DFT results

## Ru-decorated Σ9 (114)[11̄0] symmetric tilt grain boundary in fcc Rh, substitutional at Rh site, 0.82 solute atoms/nm²
r²SCAN results
minimum Ru-Rh internuclear distance: 2.54 angstrom
Ru solute Bader net charge: 0.24 e
Δδ_n (normal expansion, relative to clean GB): 0.00 angstrom